{"compound": "amorphous-phase InGaZnO4", "system": "O atom (bonded to 2 Ga and 1 Zn; 3.53 Å from the defect) at interstitial H (charge -1; as H on metal; nearest metals Zn at 1.6 Å, Ga at 1.7 Å, Zn at 3.0 Å, Zn at 3.2 Å and Ga at 3.3 Å)", "method": "r2SCAN", "remark": "such values missed their lab check; a learned potential made the glass; usually not the lowest form at this charge", "¹⁷O QCC (C_Q) [MHz]": 4.10, "quadrupolar asymmetry parameter ηQ": 0.33}